Calculated properties

1. La6GeSb2Se3 (C2/m): r2SCAN+rVV10 plasma frequency 3.31 eV, rms Fermi velocity 6.16 ×10⁵ m/s, resistivity times mean free path 28.2 ×10⁻¹⁶ Ω m², lowest plasma frequency 3.25 eV, highest plasma frequency 3.39 eV, resistivity times mean free path along best axis 26.9 ×10⁻¹⁶ Ω m²
2. BiCu3S4 (Pmn2_1): r²SCAN plasma frequency 2.14 eV, rms Fermi velocity 2.13 ×10⁵ m/s, resistivity times mean free path 25.5 ×10⁻¹⁶ Ω m², lowest plasma frequency 1.90 eV, highest plasma frequency 2.55 eV, resistivity times mean free path along best axis 18.7 ×10⁻¹⁶ Ω m²